{"formula": "Al2AsBi3In2", "sg": "P3m1", "xc": "PBEsol+SOC", "remark": "without LO-TO splitting", "highest zone-center phonon frequency [cm-1]": 323}
{"formula": "MgIn2SnAs4", "sg": "I-42m", "case": "+0.5% biaxial strain in the (001) plane", "xc": "CHGNet 0.3.0 (machine-learned potential)", "remark": "without LO-TO splitting", "highest zone-center phonon frequency [cm-1]": 201}